Simulation summary

## BaIn4Ga in Cmcm, #63
r²SCAN results
abs. cross section per particle volume (small sphere in water, 400–700 nm): 12 μm²/μm³
abs. cross section per particle volume (small sphere in water, 700–1350 nm): 3.1 μm²/μm³

## CaAg5In2 in Immm, #71
r²SCAN results
abs. cross section per particle volume (small sphere in water, 400–700 nm): 27 μm²/μm³
abs. cross section per particle volume (small sphere in water, 700–1350 nm): 2.9 μm²/μm³

## Hf4PtAg in P4/mmm
r²SCAN results
abs. cross section per particle volume (small sphere in water, 400–700 nm): 14 μm²/μm³
abs. cross section per particle volume (small sphere in water, 700–1350 nm): 4.9 μm²/μm³

## Pd4In3Ga4 in Immm
r²SCAN results
abs. cross section per particle volume (small sphere in water, 400–700 nm): 17 μm²/μm³
abs. cross section per particle volume (small sphere in water, 700–1350 nm): 3.6 μm²/μm³

## LaZn7 in Immm
r²SCAN results
abs. cross section per particle volume (small sphere in water, 400–700 nm): 16 μm²/μm³
abs. cross section per particle volume (small sphere in water, 700–1350 nm): 4.2 μm²/μm³

## TiAgIn2 in P4/mmm, #123
r²SCAN results
abs. cross section per particle volume (small sphere in water, 400–700 nm): 8.9 μm²/μm³
abs. cross section per particle volume (small sphere in water, 700–1350 nm): 4.5 μm²/μm³

## BaIr2Sn2 in I4/mmm
r²SCAN results
abs. cross section per particle volume (small sphere in water, 400–700 nm): 20 μm²/μm³
abs. cross section per particle volume (small sphere in water, 700–1350 nm): 8.1 μm²/μm³

## CuAg4Au4 in I4/mmm, #139
r²SCAN results
abs. cross section per particle volume (small sphere in water, 400–700 nm): 38 μm²/μm³
abs. cross section per particle volume (small sphere in water, 700–1350 nm): 0.85 μm²/μm³

## Ta2CrAl3 in R-3m, #166
r²SCAN results
abs. cross section per particle volume (small sphere in water, 400–700 nm): 12 μm²/μm³
abs. cross section per particle volume (small sphere in water, 700–1350 nm): 4.4 μm²/μm³

## Ta2IrB2 in Immm, #71
r²SCAN results
abs. cross section per particle volume (small sphere in water, 400–700 nm): 14 μm²/μm³
abs. cross section per particle volume (small sphere in water, 700–1350 nm): 4.3 μm²/μm³

## Sc2MgAu4Zn in R-3m, #166
r²SCAN results
abs. cross section per particle volume (small sphere in water, 400–700 nm): 30 μm²/μm³
abs. cross section per particle volume (small sphere in water, 700–1350 nm): 2.6 μm²/μm³

## InGa8 in I4/mmm, #139
r²SCAN results
abs. cross section per particle volume (small sphere in water, 400–700 nm): 2.1 μm²/μm³
abs. cross section per particle volume (small sphere in water, 700–1350 nm): 0.75 μm²/μm³